Ta₂Ag₃W₃ (R-3m, no. 166); DFT-LDA (remark: doubtful: it includes the strain energy of another functional's geometry); Ta₅W₃–Ag₅W₃ mixing energy (Im-3m endmembers as reference): 131.8 meV per atom